First-principles data

compound, space group, system, functional, result
InAlTe2, "P6_3mc, hexagonal", -, HSEsol, "calculated smallest direct band-gap energy E_g,dir 1.70 eV; density ρ 4.94 g/cc; decomposition energy (negative if stable) 24 meV atom⁻¹"
Ca3Al2TiSi3O13F2, "P-1, triclinic", -, HSE06 hybrid DFT, "calculated smallest direct band-gap energy E_g,dir 4.95 eV; density ρ 3.46 g/cc; decomposition energy (negative if stable) 16 meV atom⁻¹"
BeAl2SiN4, "I-4, tetragonal", -, r2SCAN+rVV10, "calculated smallest direct band-gap energy E_g,dir 4.00 eV"
Ge2Te3, "R-3, rhombohedral", -, HSE06 hybrid DFT, "calculated smallest direct band-gap energy E_g,dir 1.30 eV"
CaLa2Ta2N6, I4/mmm, -, HSE06 hybrid DFT, "calculated smallest direct band-gap energy E_g,dir 1.00 eV"
Tl2Ag2HgZn3As4Se12, "C2, monoclinic", -, HSE06 hybrid DFT, "calculated smallest direct band-gap energy E_g,dir 1.95 eV"
BiMgZnAlTe2, "P3m1, trigonal", -, HSE06 hybrid DFT, "calculated smallest direct band-gap energy E_g,dir 1.19 eV"
MgIn2S4, C2/m, -, r2SCAN+rVV10, "calculated smallest direct band-gap energy E_g,dir 1.96 eV"
Pb2PoTe, "P4/mmm, tetragonal", -, HSE06 hybrid DFT, "calculated smallest direct band-gap energy E_g,dir 0.65 eV"
Hg2CdZnSe4, "I-4, tetragonal", -, HSE06 hybrid DFT, "calculated smallest direct band-gap energy E_g,dir 0.83 eV"
PbMoO4, "P2_1/c, monoclinic", -, HSE06 hybrid DFT, "calculated smallest direct band-gap energy E_g,dir 3.75 eV"
NaNbN2, "R-3m, rhombohedral", spin-unpolarized, r2SCAN meta-GGA, "calculated smallest direct band-gap energy E_g,dir 1.59 eV"